## H$_{2}$PbS$_{2}$ (Pm)
DFT (r2SCAN) results
density of states effective mass of holes: 0.52 m0
valence band effective density of states N$_{v}$ at 300 K: 9.4e+18 cm^-3
valence-band separation E$_{v1}$ − E$_{v2}$: 0.20 eV

## PtF4 (Fdd2)
DFT (r2SCAN) results
platinum 5d occupation number per atom: 7.4
DOS-weighted average of E − E$_{VBM}$ over occupied Pt 5d states: -3.49 eV
fluorine 2p occupation number per atom: 5.5
DOS-weighted average of E − E$_{VBM}$ over occupied F 2p states: -3.79 eV

## AgAu$_{2}$Mg$_{3}$ (P$\bar{3}$m1)
DFT (r2SCAN) results
shear modulus: 32.0 GPa
modulus of elasticity: 85.3 GPa
Poisson's ratio: 0.33
crystallographic density D$_{x}$: 9.02 g/cc
K: 84.2 GPa
A^U: 2.7

## Al$_{2}$Pt$_{8}$Ta (C2/m)
DFT (r2SCAN) results
unscreened Drude plasma frequency ħω_p: 3.04 eV
minimum unscreened plasma energy over polarizations: 2.52 eV
solar absorptivity of the opaque material: 42 %
T$_{vis}$ of a 10 nm film: 17 %
width of the hyperbolic frequency range: 0.00 eV
average interband ε₂ between 800 and 2500 nm: 41

## Pd$_{2}$RuY$_{3}$ (P4/mmm)
DFT (r2SCAN) results
L* (CIELAB colour): 77
a* coordinate in CIELAB color space: 2
CIELAB b*: 10
CIE 1976 a,b chroma: 10

## Sb2S6O21 (P-1)
r²SCAN+rVV10 results
Bader volume averaged over Sb sites: 16.4 Å3
Bader volume averaged over S sites: 3.7 Å3
Bader volume averaged over O sites: 15.2 Å3

## EuO$_{4}$Os (P$\bar{1}$)
DFT (r2SCAN) results
minimum osmium–oxygen bond distance d$_{min}$: 1.88 angstrom
minimum europium–oxygen bond distance d$_{min}$: 2.24 angstrom

## AgPd$_{2}$Y$_{2}$ (P4/mbm)
DFT (r2SCAN) results
Bader volume averaged over Y sites: 15.5 Å3
Bader volume averaged over Pd sites: 25.2 Å3
Bader volume averaged over Ag sites: 25.8 Å3